## H2 adsorbed on Ru(10-15) precovered with 1.2 cymene per nm², 1.69 nm² cell, cymene: p-cymene
rev-vdW-DF2 results
remark: this method missed its lab check on clean surfaces; an adsorbed state may be short-lived; it may split as it lands
E_ads (negative if bound): -0.77 eV

## α-quartz SiO2, Hf substituting for Si neighboring N substituting for O, charge +1, spin 1, about C1 symmetry, nucleus: N with 1 Si at 1.81 Å and 1 Hf at 2.33 Å, part of the defect and with the most spin
hybrid DFT (HSE06) results
atomic p spin population ρp (PAW sphere): 1.180 electrons